Computed values

| Formula | Space group | System | Method | Result |
|---|---|---|---|---|
| CoAu2Ga2 | #156 | - | DFT-r2SCAN | net magnetization 0.3 Bohr magnetons per atom |
| BaLuP2O8 | #164 | under 4 GPa pressure | PET-OMat-S (machine-learned potential) | cell volume per atom 15 A^3/atom |
| Sn2O3H2 | #148 | - | HSE06+D3 | median optical transition energy 9.593 eV |
| MgIrF6 | #148 | - | DFT-r2SCAN | bulk modulus K 32 GPa |